4H-SiC (P63mc), interstitial N next to interstitial O, 4H polytype, charge 0, spin 1/2, about Cs symmetry, nucleus: Si with 1 O at 1.81 Å, 1 N at 1.83 Å and 3 C at 1.88 to 1.92 Å, 1.83 Å from the atom with the most spin by HSE (remark: this charge is never the stable one; the isotropic part lacks core polarization) => ²⁹Si isotropic hyperfine coupling constant 20.5 MHz, anisotropic part b of the silicon-29 hyperfine interaction (where A∥ = a + 2b) 0.87 MHz
beta-silicon nitride, C-for-N substitution, charge 0, spin 1/2, on the N site with 3 Si at a mean 1.73 Å, about C3h symmetry, nucleus: Si with 4 N at 1.73 to 1.74 Å, 3.38 Å from the atom with the most spin, mean of 6 alike by r²SCAN on HSE06 geometries (remark: the isotropic part lacks core polarization) => ²⁹Si isotropic hyperfine coupling constant 1.62 MHz, anisotropic part b of the silicon-29 hyperfine interaction (where A∥ = a + 2b) -0.55 MHz
α-quartz silica (P3_221, trigonal), As–P complex (As_Si–P_Si), charge +1, spin 1/2, about C1 symmetry, nucleus: Si with 4 O at 1.60 to 1.64 Å, 3.19 Å from the atom with the most spin by DD-PBE0 on HSE06 geometries (remark: this charge is never the stable one; the isotropic part lacks core polarization) => ²⁹Si isotropic hyperfine coupling constant -22.8 MHz, anisotropic part b of the silicon-29 hyperfine interaction (where A∥ = a + 2b) -1.82 MHz
c-silicon, Ge–N complex (Ge_Si–N_i), charge 0, spin 1/2, about Cs symmetry, nucleus: Si with 1 N at 1.76 Å, 2 Si at 2.33 Å and 1 Ge at 2.49 Å, 3.0 Å from the atom with the most spin by r²SCAN on HSE06 geometries (remark: the isotropic part lacks core polarization) => ²⁹Si isotropic hyperfine coupling constant -57.5 MHz, anisotropic part b of the silicon-29 hyperfine interaction (where A∥ = a + 2b) -1.41 MHz
zirconium silicate (I4_1/amd, tetragonal), vacant Si site, charge -3, spin 1/2, about Cs symmetry, nucleus: Si with 4 O at 1.62 to 1.63 Å, 3.74 Å from the atom with the most spin by PBEsol on HSE06 geometries (remark: this charge is never the stable one; the isotropic part lacks core polarization) => ²⁹Si isotropic hyperfine coupling constant -27.7 MHz, anisotropic part b of the silicon-29 hyperfine interaction (where A∥ = a + 2b) -3.18 MHz
zinc-blende Si0.5Ge0.5 (F-43m, cubic), F interstitial, an ordered alloy, charge 0, spin 1/2, about Cs symmetry, nucleus: Si with 4 Ge at 2.38 to 2.40 Å, 5.51 Å from the atom with the most spin by PBEsol on HSE06 geometries (remark: this charge is never the stable one; the isotropic part lacks core polarization) => ²⁹Si isotropic hyperfine coupling constant -28.7 MHz, anisotropic part b of the silicon-29 hyperfine interaction (where A∥ = a + 2b) -2.32 MHz
disilicon dinitride oxide (Cmc2_1, orthorhombic), vacancy–H complex (Va_O–H_i), charge -2, spin 1/2, about C1 symmetry, nucleus: Si with 1 O at 1.65 Å and 3 N at 1.69 to 1.76 Å, 3.4 Å from the atom with the most spin by r²SCAN on HSE06 geometries (remark: the isotropic part lacks core polarization) => ²⁹Si isotropic hyperfine coupling constant -41.3 MHz, anisotropic part b of the silicon-29 hyperfine interaction (where A∥ = a + 2b) -1.36 MHz